Computed values

r²SCAN+rVV10 gives the (10-1) surface of La6P5F in C2/m (ending in La6P5F over La6P5F) a tensile surface stress averaged over directions of 0.7 N/m.

r²SCAN gives the (100) surface of SrPdF4 in I4/mcm (ending in 2 F over SrPd) a tensile surface stress averaged over directions of 0.2 N/m.

r²SCAN predicts that the Ti₂GaC MAX phase (101̄0) surface (Ti₂Ga termination above 2 C) has a tensile surface stress averaged over directions of 2.3 N/m.

r²SCAN predicts that the BaGdO₂ (0001) surface in R3̄m (half a plane of Ba termination above O) has a tensile surface stress averaged over directions of 0.8 N/m.

r²SCAN predicts that the PdGe₂ (110) surface in Fm3̄m (half a plane of PdGe₂ termination above PdGe₂) has a tensile surface stress averaged over directions of 1.5 N/m.

r²SCAN predicts that the C15 ZrFe₂ (110) surface in Fd3̄m (half a plane of Fe termination above ZrFe) has a tensile surface stress averaged over directions of 1.5 N/m.

r²SCAN predicts that the (010) surface of Fe5B6 in Cmmm (ending in half a plane of Fe over B) has a tensile surface stress averaged over directions of 2.6 N/m.

r²SCAN gives the Cu₂CdSiSe₃S (010) surface in Cm (Cu termination above Se) a tensile surface stress averaged over directions of 0.2 N/m.

r²SCAN gives the V₅Mo₂ (100) surface in C2/m (half a plane of V termination above Mo, V and V) a tensile surface stress averaged over directions of 2.3 N/m.

r²SCAN predicts that the Ba₂NbO₄ (103) surface in I4/mmm (half a plane of O termination above O and Ba) has a tensile surface stress averaged over directions of -0.7 N/m.

r²SCAN predicts that the Ba₃AlO₄F (010) surface in Pnma (Ba termination above O) has a tensile surface stress averaged over directions of 1.4 N/m.

r²SCAN+rVV10 predicts that the InGa₂Sb₃ (010) surface in Cc (InGaSb termination above Sb) has a tensile surface stress averaged over directions of 0.4 N/m.

r²SCAN gives the Ba₂TaO₃N (100) surface in Cmcm (BaO termination above TaON) a tensile surface stress averaged over directions of 1.0 N/m.

r²SCAN gives the D8₈ Mn₅Si₃ (101̄0) surface (Si termination above Mn) a tensile surface stress averaged over directions of 1.4 N/m.

r²SCAN predicts that the Ba₃SrBiO₆ (101̄1) surface in R3̄ (half a plane of Bi termination above O and BaO) has a tensile surface stress averaged over directions of 0.0 N/m.

r²SCAN predicts that the Na₂CrO₄ (001) surface in Cmcm (half a plane of Na termination above O) has a tensile surface stress averaged over directions of 0.2 N/m.

r²SCAN predicts that the (10-10) surface of Nb10Si7 in P-31m (ending in 2 Si over 2 Nb) has a tensile surface stress averaged over directions of 4.0 N/m.

r²SCAN gives the Nb₄NiP (100) surface in P4/mcc (half a plane of P termination above Nb) a tensile surface stress averaged over directions of 2.7 N/m.

r²SCAN+rVV10 gives the CsCuS₄ (001) surface in P2₁2₁2₁ (Cs termination above S) a tensile surface stress averaged over directions of 0.1 N/m.

r²SCAN+rVV10 predicts that the BaPdTe (101̄2) surface in P6₃/mmc (PdTe termination above 2 Ba) has a tensile surface stress averaged over directions of 0.1 N/m.

r²SCAN+rVV10 predicts that the Sm(IO₃)₃·2H₂O (010) surface in P1̄ (half a plane of O termination above half a plane of H, O, 2 H, half a plane of O and IO) (remark: 4f levels left out) has a tensile surface stress averaged over directions of -0.2 N/m.

r²SCAN gives the (101) surface of Y5ScMg4 in P4/mmm (ending in 0.5 Mg (out of YMg) over YMg0.5 (out of YMg), YMg and YSc) a tensile surface stress averaged over directions of 1.2 N/m.

r²SCAN gives the (111) surface of Ni3InN in Pm-3m (ending in half a plane of N over Ni3In) a tensile surface stress averaged over directions of 2.5 N/m.

r²SCAN predicts that the Sc₅SiSe₄ (001) surface in I4/m (Sc₅SiSe₄ termination above Sc₅SiSe₄) has a tensile surface stress averaged over directions of 1.7 N/m.